Crystal, Space group, System, Functional, Remark, Result
TiMoN, I41md, -, r²SCAN, -, average DOS within approximately ±0.4 eV of the Fermi level 0.669 states/eV per atom
LiBa3Ru2O9, "P63/mmc, hexagonal", "Mo-on-Ru substitution, 1 in 4", revPBE, not the ground state; doubtful, average DOS within approximately ±0.4 eV of the Fermi level 0.347 states/eV per atom; spin polarisation in the vicinity of the Fermi level 25.17 %